HSE06 hybrid DFT predicts that Ta3NbMo2 [P4/mmm] has a density of states within about 0.2 eV of the Fermi energy of 0.798 states/eV per atom. mBEEF predicts that orthorhombic PtSi [Pnma] (+3% biaxial strain in the (100) plane, other dimensions held) has a density of states within about 0.2 eV of the Fermi energy of 0.243 states/eV per atom, a strain energy of 34.99 meV/atom and a mean in-plane stress σ_∥ (positive = tensile) of 11.75 GPa. HISS predicts that the Ta-W compound TaW5 [Cmmm] (uniaxial strain ∥ [001]: -3.6%, transverse dimensions constant) has a density of states within about 0.2 eV of the Fermi energy of 0.218 states/eV per atom, a strain energy of 36.78 meV/atom and a σ_uniaxial (tensile > 0) of -21.35 GPa. HSE06 hybrid DFT predicts that the erbium bismuth telluride Er2BiTe [R-3m] (lattice fixed to that of Y2BiTe) has a density of states within about 0.2 eV of the Fermi energy of 0.412 states/eV per atom, a spin polarization around the Fermi energy of -11.75 % and a maximum local spin moment of 3.015 μB. DFT-LDA predicts that the Ba-Pt-Zn-In compound BaPtZnIn [R3m] (-0.75% uniaxial strain parallel to [0001]) has a density of states within about 0.2 eV of the Fermi energy of 0.504 states/eV per atom, a ⟨v_F⟩ of 4.801 10⁵ m/s, a strain energy of 0.353 meV/atom and a σ_uniaxial (tensile > 0) of -0.399 GPa. r2SCAN meta-GGA predicts that the vanadium carbide V4C3 [C2/m] has a density of states within about 0.2 eV of the Fermi energy of 0.553 states/eV per atom and a ΔE relative to Cmmm of 36.50 meV/atom. TASK predicts that the Ta-V-W compound TaVW2 [Imm2] has a density of states within about 0.2 eV of the Fermi energy of 0.765 states/eV per atom and a ⟨v_F⟩ of 5.013 10⁵ m/s. MS-PBEl predicts that FeB [P-6m2] (+0.75% biaxial strain in the (11-20) plane) has a density of states within about 0.2 eV of the Fermi energy of 0.409 states/eV per atom, a ⟨v_F⟩ of 3.858 10⁵ m/s, a strain energy of 1.709 meV/atom and a mean in-plane stress σ_∥ (positive = tensile) of 4.687 GPa.